DFT results

Calculations on a neutral niobium vacancy defect (site 1 of 3) in a sheet of Nb3WSe8 (36-atom cell, from the pure elements) with DFT (r2SCAN) yield an E_form of 5.35 eV.
With DFT (PBEsol), we obtain for a neutral arsenic vacancy defect in Ba2GeNAs (space group #11) (40-atom cell, from the pure elements) an E_form of 1.94 eV.
Calculations on neutral antisite silver on the aluminum sublattice (site 3 of 6) in NiAgCu2Al6 (space group #8) (30-atom cell, from the pure elements) with optB88-vdW (remark: doubtful: it includes the strain energy of another functional's geometry) yield an E_form of 0.21 eV.
Calculations on neutral boron at an interstitial site in ordered YIr2Ge0.5Si1.5 (space group #115) (30-atom cell, from the pure elements) with DFT (PBEsol) yield an E_form of 1.11 eV.
With hybrid DFT (HSE06), we obtain for a neutral oxygen vacancy defect (site 2 of 4) in GdBiO3 (space group #8) (30-atom cell, from the pure elements) (remark: doubtful: it includes the strain energy of another functional's geometry) an E_form of 4.28 eV.
Calculations on a neutral calcium vacancy defect (site 1 of 2) in Ca2SnBiO6 (space group #146) (30-atom cell, from the pure elements) with DFT (r2SCAN) yield an E_form of 7.14 eV.
Calculations on a neutral nickel interstitial in La2Ni3Zn5 (space group #115) (30-atom cell, from the pure elements) with hybrid DFT (HSE06) (remark: doubtful: it includes the strain energy of another functional's geometry) yield an E_form of 0.17 eV.
With MS-B86bl, we obtain for a neutral Fe vacancy (site 2 of 4) in MnFe15 (space group Pm-3m) (32-atom cell, Fe-rich) (remark: doubtful: it includes the strain energy of another functional's geometry) an E_form of 2.79 eV.
Calculations on neutral antisite palladium on the copper sublattice (site 5 of 7) in Pd3Cu13 (space group #38) (32-atom cell, Pd-rich) with DFT (r2SCAN) yield an E_form of -0.09 eV.
With hybrid DFT (HSE06), we obtain for a neutral Ti vacancy in Ti2WNi (space group Fm-3m) (32-atom cell, from the pure elements) (remark: doubtful: it includes the strain energy of another functional's geometry) an E_form of 4.47 eV.
Calculations on neutral antisite titanium on the vanadium sublattice in SrTiVO5 (space group #15) (32-atom cell, from the pure elements) with SOGGA (remark: doubtful: it includes the strain energy of another functional's geometry) yield an E_form of -2.07 eV.
Calculations on neutral antisite titanium on the tantalum sublattice (next to 12 Co, 2 Ta and 2 Ti) in TiTa2NbCo8 (space group #25) (24-atom cell, from the pure elements) with WC (remark: doubtful: it includes the strain energy of another functional's geometry) yield an E_form of -0.14 eV.